[r2SCAN] Th2Ni17 (P63/mmc), neutral Th vacancy (18-fold site), 38-atom cell: average outward displacement of the defect's nearest neighbors = -0.016 Å, displacement d_max of the most displaced host atom = 0.037 Å
[PBE] trigonal ordered MgS0.5Se0.5(11-20) surface (No. 156), 8.3 Å film: valence band maximum below the vacuum level = 6.4 eV
[HSE06] tetragonal ordered Sc0.5In0.5N(110) surface (No. 123), 9.0 Å film: computed minimum direct band gap = 1.746 eV
[revPBE] monoclinic Al3PAsSb(010) surface (No. 8), 4.1 Å film (remark: doubtful: it includes the strain energy of another functional's geometry): specific surface energy = 0.5 J m-2
[PBE] orthorhombic Ta2NbSi6(001) surface (No. 21), 6.6 Å film: density of states N(E) averaged over approximately E_F ± 0.2 eV = 0.870 states/eV per atom
[PBE] In5GaAl2P6As2 (Cm): cell volume per atom = 25 Å^3/atom
[LDA] alpha-SnO (No. 129), atomically thin sheet, 3 layers: valence band maximum below the vacuum level = 4.4 eV [expt.: SnO (P4/nmm): ionisation energy 4.65 eV (film, p-type, measured in air, photoelectron spectroscopy in air)]
[PBEsol] trigonal ordered Cd0.5Hg0.5S0.5Se0.5 (No. 156): highest Gamma-point phonon wavenumber of the calculated cell = 262.4 cm⁻¹